First-principles data

BaCuSn$_{3}$ (space group I4mm, tetragonal), (100) face, thickness t = 7.3 Å by MACE-MPA-0 (machine-learned potential) -> surface energy 0.43 J/m²
alpha-lithium azide, (010) face, thickness t = 6.6 Å by PET-OMat-S (machine-learned potential) -> surface energy 0.13 J/m²
Sr6Rh2Ag (space group P-31m), (11-20) surface, 3.7 Å film by SevenNet-0 (machine-learned potential) -> surface energy 0.42 J/m²
Ca2AlF8 (space group C2/m), (100) surface, 4.4 Å film by hybrid DFT (HSE06) (remark: doubtful: it includes the strain energy of another functional's geometry) -> surface energy 0.56 J/m²
rutile VO2 (space group P42/mnm), (101) surface, 4.8 Å film by DFT (r2SCAN) -> surface energy 1.00 J/m²
AuInSb (space group F-43m), (110) surface, 4.7 Å film by DFT-LDA (remark: doubtful: it includes the strain energy of another functional's geometry) -> surface energy 0.58 J/m²
TiZn6 (space group R-3m), (0001) surface, 6.9 Å film by r2SCAN+rVV10 -> surface energy 1.38 J/m²
Ti$_{2}$NSb (space group P6$_{3}$/mmc, hexagonal), (11-20) face, thickness t = 8.0 Å by DFT-LDA (remark: doubtful: it includes the strain energy of another functional's geometry) -> surface energy 1.76 J/m²
CaHgBr$_{2}$ (space group R-3m, rhombohedral), (11-20) face, thickness t = 14.5 Å by PET-OMat-S (machine-learned potential) -> surface energy 0.18 J/m²
FeRhPd (space group P4/nmm), (110) surface, 3.8 Å film by PBEsol+SOC -> surface energy 2.37 J/m²
CaHf$_{4}$Zn$_{5}$ (space group P4/mmm, tetragonal), (101) face, thickness t = 13.0 Å by PET-MAD-S 1.6 (machine-learned potential) -> surface energy 1.80 J/m²
BaTlAs (space group P3m1, trigonal), (11-20) face, thickness t = 4.6 Å by r2SCAN+D4 -> surface energy 0.54 J/m²
ScMnSi (space group P4/nmm, tetragonal), (100) face, thickness t = 3.7 Å by hybrid DFT (HSE06) (remark: doubtful: it includes the strain energy of another functional's geometry) -> surface energy 1.82 J/m²
Pd$_{2}$Si (palladium silicide) (space group P4/nmm, tetragonal), (100) face, thickness t = 7.4 Å by DFT-LDA (remark: doubtful: it includes the strain energy of another functional's geometry) -> surface energy 1.75 J/m²
pyrite-type GeN$_{2}$ (space group Pa-3, cubic), (110) face, thickness t = 6.6 Å by TPSS (remark: doubtful: it includes the strain energy of another functional's geometry) -> surface energy 2.31 J/m²
VNi$_{2}$Al (space group P4/mmm, tetragonal), (110) face, thickness t = 9.3 Å by PET-OMat-S (machine-learned potential) -> surface energy 2.14 J/m²
Mn3FeNi2 (space group P4/mmm), (110) surface, 8.1 Å film by PET-OMat-S (machine-learned potential) -> surface energy 1.96 J/m²
Cu$_{2}$AlBSe$_{4}$ (space group I-4, tetragonal), (100) face, thickness t = 5.4 Å by DFT (r2SCAN) (remark: doubtful: the cells may differ in a second way, such as a distortion that only some of them made, so their differences needn't come from the stated change) -> surface energy 0.72 J/m²
La$_{3}$Zn$_{2}$Al (space group P4/mmm, tetragonal), (110) face, thickness t = 5.2 Å by PET-OMat-S (machine-learned potential) -> surface energy 0.69 J/m²
HfFeGe (space group I4/mmm), (100) surface, 5.6 Å film by DFT (r2SCAN) (remark: doubtful: it includes the strain energy of another functional's geometry) -> surface energy 2.37 J/m²
YPd2Ga (space group Pnma), (001) surface, 8.3 Å film by HISS (remark: doubtful: it includes the strain energy of another functional's geometry) -> surface energy 1.42 J/m²
RbCaBrI$_{2}$ (space group P2$_{1}$/m, monoclinic), (010) face, thickness t = 9.2 Å by DFT (PBEsol) -> surface energy 0.17 J/m²
Y3PdCu2 (space group P4/mmm), (110) surface, 7.3 Å film by r2SCAN+rVV10 -> surface energy 1.34 J/m²
NbW$_{2}$Mo$_{3}$ (space group Cmmm, orthorhombic), (010) face, thickness t = 19.0 Å by DFT (r2SCAN) -> surface energy 4.18 J/m²
K$_{2}$CdSnS$_{4}$ (space group I-42m, tetragonal), (001) face, thickness t = 16.8 Å by DFT (PBEsol) -> surface energy 0.81 J/m²
Hf$_{2}$CN (space group I4$_{1}$/amd, tetragonal), (001) face, thickness t = 9.1 Å by DFT (r2SCAN) -> surface energy 1.73 J/m²
MgY2Ga2 (space group P4/mbm), (100) surface, 3.7 Å film by hybrid DFT (HSE06) (remark: doubtful: it includes the strain energy of another functional's geometry) -> surface energy 1.37 J/m²
AuGaSe$_{2}$ (space group P4$_{2}$/m, tetragonal), (101) face, thickness t = 13.2 Å by r2SCAN+SOC (remark: doubtful: it includes the strain energy of another functional's geometry) -> surface energy 0.26 J/m²
TiMnSb (space group Pnma, orthorhombic), (001) face, thickness t = 11.7 Å by r2SCAN+rVV10 (remark: doubtful: the run may have ended in a false, metastable or unconverged electronic or spin state) -> surface energy 1.75 J/m²
Ag$_{2}$GeS$_{2}$Se (space group Cmc2$_{1}$, orthorhombic), (100) face, thickness t = 5.9 Å by r2SCAN+D3(BJ) -> surface energy 0.35 J/m²
W2Cr (space group I4/mmm), (001) surface, 13.7 Å film by HSEsol (remark: doubtful: it includes the strain energy of another functional's geometry) -> surface energy 4.70 J/m²
W$_{2}$CoPt (space group I4/mmm, tetragonal), (100) face, thickness t = 7.5 Å by BLYP (remark: doubtful: it includes the strain energy of another functional's geometry) -> surface energy 2.07 J/m²